Crystal  Space group  Case  Theory  Remark  Result
underdense amorphous InGaZnO4 of density 5.24 g/cm³  -  O atom (bonded to 2 In and 1 Zn; 2.34 Å from the defect) at an O vacancy with one H 4.2 Å away (charge -1; as H on metal; the missing O was bonded to 2 In and 1 Zn; the metals nearest to the vacant site are In at 1.6 Å, In at 1.8 Å, Zn at 2.2 Å, Zn at 2.6 Å and In at 3.4 Å)  DFT-r2SCAN  such values missed their lab check; a learned potential made the glass; metals trap two of the electrons, and in HSE06 such forms are almost never as stable as charge +1  electric quadrupole coupling constant C_Q of the O-17 nucleus 5.96 MHz; asymmetry parameter of the nuclear quadrupole interaction 0.73
amorphous In-Ga-Zn oxide (In:Ga:Zn = 1:4:1)  -  Ga atom (bonded to 5 O; 3.30 Å from the defect) at interstitial H (charge -1; as a hydroxyl; nearest metals Ga at 2.4 Å, In at 2.7 Å, Ga at 3.0 Å, Ga at 3.3 Å and Ga at 3.4 Å)  LAK on r2SCAN geometries  such values missed their lab check; a learned potential made the glass; metals trap two of the electrons, and in HSE06 such forms are almost never as stable as charge +1; includes a lasting rearrangement of the glass  ⁷¹Ga QCC (C_Q) -15.0 MHz
α-cristobalite SiO2(101) with 4.9 single silanols per nm²  -  band of the Si-O stretch of O bonded to Hf and Si (mixed with the Hf-O stretch of O bonded to Hf and Si; one mode per cell) at the reacting site before the step O-HfCl2(OH)* + H2O → O-HfCl(OH)2* + HCl (earlier: HfCl4 binds at O-H and loses Cl as HCl, then H2O replaces the grafted group's Cl with OH, releasing HCl), 1.6 nm² cell  rev-vdW-DF2  -  mean bond distance of the stretching bonds 1.634 Å
amorphous phase of In-Ga-Zn-O with 4:2:3 cation stoichiometry  -  In atom (neighbours O at 2.08, 2.08, 2.10, 2.18 and 2.26 Å; nearest metal Ga at 3.13 Å; 5.1 Å from the defect) at an O vacancy holding one H (charge 0; as H on metal; the missing O was bonded to 3 In and 1 Zn; nearest metals In at 1.9 Å, In at 2.4 Å, Zn at 2.5 Å, In at 2.6 Å and Zn at 3.6 Å)  HSE06 on r2SCAN geometries  not checked against measurements; a learned potential made the glass; it may ionize in a larger cell; this method's Ga and In couplings were 30 to 70% too small in two measured radicals; the isotropic part lacks core polarization; this form is never the stable one in HSE06  A_iso(¹¹⁵In) 135 MHz; ¹¹⁵In hyperfine interaction along the principal axis of weakest coupling 131 MHz; ¹¹⁵In A-tensor principal value (middle by absolute value) 132 MHz; principal ¹¹⁵In hyperfine coupling constant of greatest magnitude 141 MHz
elementary step SiH2Cl2* → SiHCl2* + H* on the Si termination of Mo3Si(110) at 14.8 nm⁻² F precoverage  -  slab cell with a surface area of 1.35 nm²  harmonic transition-state theory on RPBE//rev-vdW-DF2  the layer has a lower arrangement that the search missed; the surface itself rearranges; counts from the reactant's rearranged layer; may include a further rebuilding of the surface  log10 of the reactive sticking coefficient at 300 °C, neglecting site blocking by the layer -26.4
Rh_Si in CoSi(100) (Co/Si-terminated, site depth 4.4 Å)  -  -  r2SCAN+rVV10 on rescaled rev-vdW-DF2 geometries  the same calculation in rev-vdW-DF2 missed its lab check on pure metals; the slab may have a lower magnetic state; the clean slab may be magnetic  substitution energy of Rh for Si relative to bulk Rh and bulk Si 2.44 eV
interstitial La impurity in hydrogenated silicon carbonitride dielectric (amorphous SiCN:H, [H] = 21 at.%)  -  lowest-energy site per supercell, averaged over supercells  DD-PBE0 on r2SCAN geometries  not checked against measurements; the glass is a bond-switching model; the guest binds to a flaw of the glass in some cells  E(+3/+1) - E_VBM 0.75 eV; E(+1/0) - E_VBM 3.24 eV
RuTi  Pm-3m  antimony incorporated on the ruthenium sublattice  RPBE on r2SCAN geometries  not checked against measurements  solution energy of Sb relative to bulk Sb and bulk Ru 2.22 eV
gaseous LiCl  -  name: lithium chloride  binary-encounter-Bethe (BEB) theory on G0W0 levels//ωB97X-D3(BJ)  not checked against measurements  Maxwellian-averaged ionization rate coefficient at an electron temperature of 2 eV 3.8e-16 m³/s; Maxwellian-averaged ionization rate coefficient at an electron temperature of 3 eV 2.7e-15 m³/s; Maxwellian-averaged ionization rate coefficient at an electron temperature of 5 eV 1.5e-14 m³/s; Maxwellian-averaged ionization rate coefficient at an electron temperature of 10 eV 6e-14 m³/s
fluorinated monoclinic HfO2(-111), with 18.3 F per nm²  -  recoil ejection of O from the surface, kick along the outward normal to the O atom, which has 4 O-Hf bonds to the surface and lies 2.94 Å below the highest atom, 1.31 nm² cell at 0 K  PBEsol on r2SCAN geometries  not checked against measurements  single-point removal energy of neutral O with no geometry optimization 9.84 eV
reaction AlH(CH3)I* → AlHI* + CH3* on θ-CuAl2(101)  -  -  non-spin-polarized r2SCAN+rVV10//rev-vdW-DF2  the same calculation in rev-vdW-DF2 missed its lab check; these minima needn't be the lowest  forward activation energy from the local minimum immediately preceding the transition state 0.011 eV; intrinsic reverse barrier from the local minimum adjoining the transition state on the product side 0.184 eV
ZrO2(-111) (monoclinic, clean surface)  -  ordered monolayer of the phosphonic acid C11H26NO3P (R-PO(OH)2 → RPO3H* + H*, R = 11-aminoundecyl, H* on a surface anion), grafting density 4.51 molecules/nm², 2 per simulation cell  rev-vdW-DF2  not checked against measurements; a proton has passed between the heads, so the equation gives their average form  grafting energy per molecule from the vapour onto the ungrafted surface (favourable when negative) -3.44 eV; reaction energy per unit area relative to the uncoated surface and gas-phase molecules (negative = favorable) -15.5 eV/nm²
periclase (MgO)  -  fluorine incorporated on the oxygen sublattice paired with titanium incorporated on the magnesium sublattice, charge +1, spin 1, about C4v symmetry, nucleus: O with 6 Mg at 2.08 to 2.15 Å, 3.62 Å from the atom with the most spin, mean of 4 alike  r2SCAN on HSE06 geometries  in a test radical the isotropic part was over 25% off the all-electron value  isotropic hyperfine parameter a for ¹⁷O -0.22 MHz; axial component of the ¹⁷O hyperfine tensor, (A∥ − A_iso)/2 -0.28 MHz
Al substituting for Si near the Si3N4/Al0.25Ga0.75N interfaces on both polar faces  -  1.7 Å into the a-Si3N4 layer from interface 1 with the (0001) metal face of Al0.25Ga0.75N, bonded to 4 N  DFT-HSE06  one site in one model  spin-only total magnetic moment of the supercell, charge state 0 1 Bohr magnetons; d(Al–N), shortest bond of the Al atom, q = 0 1.828 Å; Q(Al) from IAO analysis, charge state 0 1.11 e; peak single-atom spin from Hirshfeld population analysis, on N, in the 0 charge state 0.54 Bohr magnetons
wurtzite GaN  P63mc  Zn on Ga's site next to a vacancy of Ga, net spin 2 μB at charge 0 and 3 μB at charge -1, in a metastable form at charge 0  DFT-r2SCAN  the same atoms are lower as another defect; may be a broken-symmetry spin state; the spin is unsure  generalized coordinate change ΔQ, charge states 0/-1 1.26 amu^½ Å; maximum atomic displacement between charge states 0 and -1 0.08 Å
glassy CaMgSi2O6  -  reaction Mg-O + NH3 → Mg-NH2 + H-O of one molecule with one Mg-O bond, typical Mg–O bond of 1.96 Å, with 4 O around the attacked Mg and 1 Si, 1 Mg and 1 Ca on the leaving O, at angles of 104° and 127° to the bond  r2SCAN on r2SCAN+rVV10 geometries  not checked against measurements; a learned potential made the glass; other bonds change too; the search is unsure in glasses with a metal  E(pre-reaction complex) − E(empty glass) − E(free molecule) 0.28 eV